{"formula": "monoclinic Mg2Sb2S4BrCl", "sg": "Cm, #8", "xc": "r²SCAN", "static dielectric constant": 19.2}
{"formula": "tetragonal molybdenum iridium silicide (Mo2IrSi3)", "sg": "P4/mmm, #123", "xc": "HSE06", "remark": "without LO-TO splitting", "highest zone-center phonon [cm-1]": 382}
{"formula": "monoclinic barium lanthanum niobium oxide (Ba2LaNbO6)", "sg": "C2/m, #12", "case": "+1% axial strain in the [100] direction", "xc": "HSE06", "longest distance from La to its first shell of neighbours [Å]": 2.404, "mean transverse strain [%]": -0.284}
{"formula": "orthorhombic V2Ti2CN3", "sg": "Cmmm, #65", "xc": "HSE06", "formation energy [eV/atom]": -1.32}
{"formula": "Mg2CdZnO4", "sg": "P-4m2", "case": "at 8 GPa", "xc": "PET-OMat-S (machine-learned potential)", "volume [Å³/atom]": 12.5}
{"formula": "tetragonal Ag-Cu-Zn compound AgCu2Zn4", "sg": "I4/mmm, #139", "xc": "PBEsol", "remark": "without LO-TO splitting", "highest zone-center phonon [cm-1]": 273}
{"formula": "rhombohedral La-Au-Ga compound LaAuGa2", "sg": "R-3m, #166", "xc": "RPA@r2SCAN", "formation energy [eV/atom]": -0.64}
{"formula": "Hf3Se2", "sg": "I4/mmm", "case": "+0.5% uniaxial strain along [110]", "xc": "HSE06+D3(BJ)", "density of states within about 0.2 eV of the Fermi level [states/eV per atom]": 0.260, "energy relative to the unstrained cell [meV/atom]": 0.492, "uniaxial stress, positive in tension [GPa]": 1.540}
{"formula": "Ba2TlVO6", "sg": "I4/m", "xc": "HSE06", "remark": "doubtful", "elastic Debye temperature [K]": 422.2}
{"formula": "trigonal LaCsS2O8", "sg": "P-3m1, #164", "xc": "r2SCAN+D3(BJ)-ATM", "remark": "doubtful", "hole mass (harmonic mean over directions) [m_e]": 2.732}
{"formula": "rhombohedral zinc iridium fluoride (ZnIrF6)", "sg": "R-3, #148", "xc": "r²SCAN", "lattice constant a [Å]": 4.998, "lattice constant c [Å]": 13.80, "density [g/cm³]": 6.202, "mean distance to the nearest neighbour [Å]": 1.954}
{"formula": "orthorhombic Ti-Rh-Pt-Au compound TiRhPtAu", "sg": "Pmmm, #47", "xc": "HSE06", "formation energy [eV/atom]": -0.73}
{"formula": "monoclinic RbKCs2O4Cl2", "sg": "Cm, #8", "xc": "MACE-MPA-0 (machine-learned potential)", "shear modulus (Hill average) [GPa]": 6.21, "Young's modulus (Hill average) [GPa]": 16.39, "highest zone-centre vibration of the computed cell [cm⁻¹]": 1130, "energy of mixing from CsRbO2Cl and CsKO2Cl in the Cm structure [meV/atom]": -0.505, "Poisson's ratio (Hill average)": 0.320, "longitudinal speed of sound in a polycrystal [km/s]": 2.849}
{"formula": "HfNiBi", "sg": "F-43m", "case": "+3% biaxial strain in the (110) plane", "xc": "WC", "density of states within about 0.2 eV of the Fermi level [states/eV per atom]": 0.620, "mean Fermi velocity [10⁵ m/s]": 4.479}
{"formula": "hexagonal scandium ruthenium gallium germanide (Sc3RuGa3Ge2)", "sg": "P-62m, #189", "xc": "PBEsol", "resistivity at 300 K [μΩ cm]": 47.8}
{"formula": "cinnabar (HgS)", "case": "-0.75% axial strain in the [0001] direction", "measured": "unstrained HgS (trigonal, P3121): electron mobility = 45 cm²/(V s) (300 K, Hall mobility)", "xc": "PBEsol on HSE06 bands with spin–orbit coupling", "electron mobility at 300 K (mean over directions) [cm²/(V s)]": 47.74, "electron mobility at 300 K (along the stress) [cm²/(V s)]": 63.82, "electron mobility at 300 K (across the stress, on average) [cm²/(V s)]": 39.71}